{"compound": "amorphous InGaZnO4 of low density (4.75 g/cm³)", "system": "O atom (bonded to 2 In and 2 Zn; 3.23 Å from the defect) at an O vacancy (charge 0; the missing O was bonded to 3 In and 1 Ga; nearest metals In at 2.0 Å, Ga at 2.0 Å, In at 2.2 Å, In at 2.5 Å and Zn at 3.5 Å)", "method": "LAK on r2SCAN geometries", "remark": "such values missed their lab check; a learned potential made the glass; the sign means little, as η is near 1", "quadrupole coupling C_Q of ¹⁷O [MHz]": 1.86}